Simulation summary

According to TM, Al3O2SY9 (P-3m1, trigonal) (+1.5% [0001] uniaxial strain) has an electronic density of states near the Fermi level (within about 0.4 eV) of 0.650 states/eV per atom.
According to GGA-PBEsol, Ca2Pd6B (Fm-3m) has a min. optical phonon freq. at Γ (imag. as negative) of 102.2 cm-1.
At the PET-OMat-S+D3(BJ) (machine-learned potential) level, A-type Y2O3 (P-3m1) (-2% uniaxial strain along [11-20]) shows a strain energy Es of 1.182 meV atom⁻¹ and a σ (uniaxial, tension positive) of -1.332 GPa.
According to PET-OMat-S (machine-learned potential), MnGeF4 (C2/c) (remark: without LO-TO splitting) has a top zone-centre optical mode of 396 cm-1.
At the DFT-LDA level, BiSbSe3 (C2/m) shows a Debye temperature (elastic) of 187.4 K.
According to r2SCAN+rVV10, Cu3Ni5Sn4Zr4 (P-43m, cubic) (with the lattice vectors of Zr4Ni5Ag3Sn4) has an electronic density of states near the Fermi level (within about 0.4 eV) of 0.352 states/eV per atom.
According to MACE-MPA-0 (machine-learned potential), Cu2PbTe4Zn (Aem2, orthorhombic) has a heat of formation of -0.2 eV/atom.
At the MACE-MPA-0 (machine-learned potential) level, Li8Pd (I4/mmm, tetragonal) shows a volume per atom of 17 Å³ per atom.
At the r2SCAN+rVV10 level, B2InN3 (P6_3/m, hexagonal) shows a volume per atom of 11 Å³ per atom.
According to vdW-DF-C09, NiPdRh4Zr2 (Cmmm, orthorhombic) (remark: doubtful: it includes the strain energy of another functional's geometry) has a heat of formation of -0.7 eV/atom.
At the GGA-PBEsol level, PdPt3Al8 (Pm-3m) shows a volume per atom of 17 Å³ per atom.
At the GGA-PBEsol level, ClF5Rb3Rh (Cm, monoclinic) shows a volume per atom of 24 Å³ per atom.
According to GGA-PBEsol, CCrNNb (P4/mmm, tetragonal) ((001)-plane biaxial strain: +2.4%) has a lattice constant a of 3.149 Å, a lattice parameter c of 4.157 Å, a density of 6.883 g/cm³, a mean distance to the closest neighbouring atom of 2.079 Å, a shortest C–neighbor distance in the first coordination shell of 2.079 Å and a longest C–neighbour distance in the first coordination sphere of 2.227 Å.
According to r2SCAN meta-GGA, O8Pd4Sr (R-3m, rhombohedral) ((0001)-plane biaxial strain: -3%) has a strain energy Es of 18.55 meV atom⁻¹ and an average of the two in-plane principal stresses (tension taken as positive) of -6.655 GPa.
At the DD-PBE0 level, Br4CaK2 (I4/mmm, tetragonal) shows a computed band gap of 6.7 eV.
At the r2SCAN meta-GGA level, Mn2Pd5Si (Pbam, orthorhombic) (with the lattice vectors of Mn2Ni5Si) shows a mean distance to the closest neighbouring atom of 2.384 Å and an average distance from the Pd site to its 12 nearest neighbors of 2.542 Å.